Calculated properties

compound & space group & system & theory & remark & result \\
\hline
monoclinic ordered Ga0.5Al0.5Sb0.75As0.25 & Pm, No. 6 & - & LDA & doubtful: the gap is so narrow that the bands may be inverted & hole conductivity effective mass (directional harmonic mean) 0.092 mₑ \\
InGa3Se4 & Cm & sheet, 1 layer & LDA & doubtful & hole conductivity effective mass (directional harmonic mean) 4.670 mₑ \\
monoclinic ordered WSe1.5S0.5 & Cm, No. 8 & 2D sheet, 2-layer-thick film & optB88-vdW & - & hole conductivity effective mass (directional harmonic mean) 1.102 mₑ \\
rhombohedral ordered Ba0.5Sr0.5ZrO3 & R3m, No. 160 & - & PBE+U & doubtful & hole conductivity effective mass (directional harmonic mean) 1.353 mₑ \\
trigonal InBPSb & P3m1, No. 156 & - & r2SCAN & - & hole conductivity effective mass (directional harmonic mean) 0.191 mₑ \\
YScInN3 & P3m1 & - & PBE & doubtful & hole conductivity effective mass (directional harmonic mean) 0.435 mₑ \\
delta-GaSe & P63mc & sheet, 1 layer & rev-vdW-DF2 & - & hole conductivity effective mass (directional harmonic mean) 2.833 mₑ \\
trigonal Tl9SbAs2S9 & P3m1, No. 156 & - & PBE & - & hole conductivity effective mass (directional harmonic mean) 1.063 mₑ; energy relative to the composition-weighted average of Tl3AsS3 and Tl3SbS3 in their R3m forms 1.130 meV per atom \\
HfSnW2O10 & Pm & - & r2SCAN & - & hole conductivity effective mass (directional harmonic mean) 2.109 mₑ; energy relative to the composition-weighted average of SnWO5 and HfWO5 in their Pm forms 12.77 meV per atom \\
triclinic Li8SnWO8 & P-1, No. 2 & - & PBE & doubtful & hole conductivity effective mass (directional harmonic mean) 2.879 mₑ \\
monoclinic ordered W0.5Mo0.5O3 & Pm, No. 6 & - & r2SCAN & doubtful & hole conductivity effective mass (directional harmonic mean) 1.737 mₑ \\
TiSnGe4O12 & C2 & - & revTPSS & - & hole conductivity effective mass (directional harmonic mean) 2.394 mₑ; energy relative to the composition-weighted average of TiGe2O6 and SnGe2O6 in their C2/c forms -2.007 meV per atom \\